DFT results

formula & symmetry & case & functional & remark & result \\
\hline
W₂CrCN₂ & No. 38 & - & LDA & - & V/N 9.3 A^3/atom \\
MgAlInO₄ & No. 160 & [11-20], [0001] shear strain component = +3% & PBE & - & electron band mass 0.30 m_0 \\
In₂Zn₂CdO₆ & No. 160 & - & SevenNet-l3i5 (machine-learned potential) & - & shear modulus (VRH average) 36.38 GPa; Young's modulus (Voigt–Reuss–Hill average) 99.54 GPa; stiffness matrix element C11 186.4 GPa; stiffness matrix element C12 121.9 GPa; stiffness matrix element C13 82.97 GPa; stiffness matrix element C33 187.4 GPa \\
rutile TaO2 & P42/mnm & - & PBEsol & doubtful: it includes the strain energy of another functional's geometry & ΔH_f -2.63 eV per atom \\